{"formula": "reaction SiH3CH3* → CH3* + SiH3* on Ru/Si-terminated CsCl-type RuSi(110) precovered with 2.1 tmm per nm²", "case": "0.97 nm² cell, tmm: trimethylenemethane", "xc": "optB88-vdW//rev-vdW-DF2", "remark": "not checked against measurements; it may split as it lands", "reaction energy (each species adsorbed separately) [eV]": 0.31}
{"formula": "Si3H8(ads) → SiH3SiH2SiH2(ads) + H(ads) on RhSi(011) (MnP structure, b < a < c), Si termination, Si precoverage 12.6 nm⁻²", "case": "1.58 nm² cell", "xc": "optB88-vdW//rev-vdW-DF2", "remark": "not checked against measurements; the search may have missed a lower arrangement of the layer", "reaction energy (each species adsorbed separately) [eV]": -0.73}
{"formula": "CH3CH2OH(ads) → CH3CH2O(ads) + H(ads) on Rh(111) at a CH2CHCH2 precoverage of 3.0 nm⁻²", "case": "1.01 nm² cell", "xc": "r2SCAN+rVV10//rev-vdW-DF2", "remark": "not checked against measurements; the slab's lower magnetic state isn't used", "reaction energy (each species adsorbed separately) [eV]": -0.36}
{"formula": "amorphous TiO2", "case": "reaction Ti-O + HBr → Ti-Br + H-O of one molecule with one Ti-O bond, at one 1.92 Å bond picked for a low transition state, with the attacked Ti bonded to 5 O, and the leaving O to 3 Ti at angles of 101° and 131° to the bond", "xc": "PBE0-D3(BJ) on r2SCAN+rVV10 geometries", "remark": "the same calculation in r2SCAN+rVV10 missed its lab check on reaction energies; a learned potential made the glass; other bonds change too; the search is unsure in glasses with a metal; the molecule falls apart with no barrier; the attacked bond doesn't fully break", "reaction energy (from the free gas and the empty glass, negative if favourable) [eV]": -0.05}
{"formula": "decomposition of adsorbed SiCl2N(C(CH3)(NCH3))(CH3) to adsorbed N,N'-dimethylacetamidinate and adsorbed SiCl2 over the Co/Si-terminated (110) surface of CoSi2", "case": "Me-amd: N,N'-dimethylacetamidinate", "xc": "optB88-vdW//rev-vdW-DF2", "remark": "not checked against measurements", "reaction energy (each species adsorbed separately) [eV]": -0.10}
{"formula": "SiH2Cl(ads) → SiH2(ads) + Cl(ads) on Ti5Si3(0001) with mixed Si/Ti termination", "xc": "rev-vdW-DF2", "remark": "not checked against measurements; the program warned about an electronic state", "reaction energy (each species adsorbed separately) [eV]": -1.08}
{"formula": "O2_ads → 2 O_ads on Ir(211) (CH2CHCH2 precoverage = 1.8 nm⁻²)", "case": "1.09 nm² cell", "xc": "r2SCAN+rVV10//rev-vdW-DF2", "remark": "not checked against measurements", "reaction energy (each species adsorbed separately) [eV]": -2.58}
{"formula": "LaAlO3 in non-crystalline form", "case": "reaction La-O + H2 → La-H + H-O of one molecule with one La-O bond, at one 2.79 Å bond picked for a low transition state, with the attacked La bonded to 6 O, and the leaving O to 4 La at angles of 87°, 127° and 130° to the bond", "xc": "rev-vdW-DF2 on r2SCAN+rVV10 geometries", "remark": "the same calculation in r2SCAN+rVV10 missed its lab check on reaction energies; a learned potential made the glass; other bonds change too; the search is unsure in glasses with a metal; the attacked bond doesn't fully break", "reaction energy (from the free gas and the empty glass, negative if favourable) [eV]": 0.13}